Computed values

Calculations on the (11-20) surface of zinc hexafluorotitanate (ZnTiF₆) (R-3, #148) (thickness t = 13.3 Å) with r2SCAN yield an E_vac − E_VBM of 9.07 eV.